Crystal & Case & Method & Remark & Arrhenius desorption energy E$_{des}$ of the gaseous product, T = 250 °C [eV] & log10(k$_{des}$/s⁻¹) of the gaseous product at 250 °C \\
\hline
amorphous SiO$_{2}$ film surface with an areal OH density of 4.1/nm² & reaction OH* + phenol → OPh* + H2O, A = 1.45 nm², P = 10 Pa & transition-state theory on ωB97M-V//r²SCAN+rVV10 & not checked against measurements; one patch of a glass that a learned potential made; the slab has a lower form & 0.44 & 11.4 \\
amorphous HfO$_{2}$ film surface with an areal OH density of 6.7/nm² & reaction [C6H6N]* + HfCp2Cl2 → Cl* + [C6H6N]Hf(C5H5)2Cl (HfCp2Cl2 = dichlorobis(cyclopentadienyl)hafnium) at a full inhibitor layer of aniline (bound by aniline + OH* → C6H6N* + H2O; 4.2 per nm²), less one molecule per cell,, A = 1.19 nm², P = 10 Pa & transition-state theory on optB88-vdW//r²SCAN+rVV10 & not checked against measurements; one patch of a glass that a learned potential made; with estimated vibrations & 1.52 & 3.2 \\
a-Si$_{3}$N$_{4}$ slab terminated by NH$_{2}$ (4.3 nm⁻²) and NH (4.3 nm⁻²) & reaction N-H* + HfCp2Me2 → N-Hf(C5H5)2Me* + CH4 (HfCp2Me2 = bis(cyclopentadienyl)dimethylhafnium), A = 1.16 nm², P = 10 Pa & transition-state theory on optB88-vdW//r²SCAN+rVV10 & not checked against measurements; its edge-sharing tetrahedra may be unusually reactive; one patch of a glass that a learned potential made; the slab has a lower form & 0.15 & 12.1 \\